Simulation summary

Q: What does MACE-MPA-0 (machine-learned potential) give for monoclinic NbTaP$_2$ (space group No. 7)?
A: The volume is 15 Å³/atom.

Q: What does rev-vdW-DF2 give for tetragonal SrCsBrCl$_2$ (space group No. 99)?
A: The computed band gap is 4.5 eV.

Q: What does GGA-PBE give for a neutral Ti monovacancy (next to 3 C and 3 N) in trigonal Ti$_3$CN$_2$ (space group No. 164) (24-site supercell, all Δμ = 0 relative to the elemental phases)?
A: The defect formation energy is 5.3 eV.

Q: What does GGA-PBEsol give for monoclinic Al$_3$InO$_6$ (space group No. 8)?
A: The mean distance from Al to its 4 nearest neighbours is 1.833 Å.

Q: What does GGA-PBEsol give for a neutral Si monovacancy (site 7 of 9) in monoclinic SnSi$_9$ (space group No. 8) (30-atom supercell, Si-rich conditions) (remark: doubtful: a label or description may not fit the structure that was computed)?
A: The defect formation energy is 3.1 eV.

Task: estimate the GGA-PBE result for rhombohedral NaBiS$_2$ (sodium bismuth sulfide) (space group No. 166).
Answer: lattice constant a 4.070 Å, lattice constant c 20.46 Å, density 5.025 g/cm³, mean distance to the nearest neighbour 2.879 Å and mean distance from Na to its 6 nearest neighbours 2.954 Å

Q: What does SCAN give for a neutral Zr-on-Hf antisite (site 2 of 2) in Hf4ZrC5 (space group R-3m) (30-atom cell, from the pure elements) (remark: doubtful: it includes the strain energy of another functional's geometry)?
A: The defect formation energy is 0.1 eV.

Task: estimate the LDA result for a neutral Au-on-Sn antisite in Au5Sn (space group R32) (24-atom cell).
Answer: density of states within about 0.4 eV of the Fermi level 0.346 states/eV per atom